DFT results

crystal & space group & system & functional & frequency of the lowest Γ-point optical mode (negative values denote imaginary frequencies) [cm^-1] \\
\hline
hafnium tantalum niobium carbide (HfTaNbC3) & No. 44 & -0.5% uniaxial strain along [100] & r²SCAN & 132.6 \\